Simulation summary

derived from G0W0@HSE06 gives the lanthanum iron hydride LaFeH₇ [No. 160] (start: HSE06) an Eg(HSE06) − Eg(G0W0) of 0.03 eV.
derived from G0W0@HSE06 predicts that the lanthanum manganese hydride La₂MnH₇ [No. 166] (start: HSE06) has an Eg(HSE06) − Eg(G0W0) of 0.33 eV.
derived from G0W0@HSE06 gives the strontium cobalt hydride Sr₂CoH₅ [No. 107] (start: HSE06) an Eg(HSE06) − Eg(G0W0) of -0.61 eV.